First-principles data

When a Bi₄W₂O₁₁Te(100) slab (space group #13) is calculated with DFT-r2SCAN, the surface energy per unit area is 0.43 J/m².
When the (110) surface of fluorite-type CoSi2 (space group Fm-3m) (no spin) is calculated with DFT-r2SCAN, the surface energy per unit area is 1.96 J/m².
We ran DFT-r2SCAN on a TbScSe₂(011̄1) slab (space group #164) and found that its surface energy per unit area is 0.98 J/m².
When a Bi₂MnTiO₆(011̄5) slab (space group #146) is calculated with DFT-r2SCAN, the surface energy per unit area is 0.79 J/m².
When a LuCuO₂(101̄0) slab (space group #194) is calculated with DFT-r2SCAN, the surface energy per unit area is 0.93 J/m².
When a beta1-NiZn(110) slab (spin-unpolarized) is calculated with DFT-r2SCAN, the surface energy per unit area is 1.89 J/m².
We ran r2SCAN+rVV10 on a PbSi₂Se₂(0001) slab (space group #164) (remark: may be polar) and found that its surface energy per unit area is 1.10 J/m².
We ran r2SCAN+rVV10 on a BPH₆(31̄2̄1) slab (space group #146) and found that its surface energy per unit area is 0.21 J/m².
When a Ti₄ON₄(001) slab (space group #87) is calculated with DFT-r2SCAN, the surface energy per unit area is 1.30 J/m².
We ran r2SCAN+rVV10 on the (101) surface of LiSrBi (space group Pnma) and found that its surface energy per unit area is 0.73 J/m².
When a Hg₂Ga₄GeSiP₈(102) slab (space group #111) is calculated with DFT-r2SCAN, the surface energy per unit area is 0.79 J/m².
We ran DFT-r2SCAN on an Ag₃In₈Ga(130) slab (space group #5) and found that its surface energy per unit area is 0.63 J/m².
We ran DFT-r2SCAN on a MgZn₄InGaO₈(011̄2) slab (space group #160) and found that its surface energy per unit area is 1.37 J/m².
When an AgSi₂P₃(100) slab (space group #36) is calculated with DFT-r2SCAN, the surface energy per unit area is 0.53 J/m².
When an In₄BiTe₂(310) slab (space group #141) is calculated with r2SCAN+rVV10, the surface energy per unit area is 0.37 J/m².
We ran r2SCAN+rVV10 on the (001) facet of Cu₂Se (copper(I) selenide) (space group #96) (remark: perhaps lowered by a distortion) and found that its surface energy per unit area is 0.47 J/m².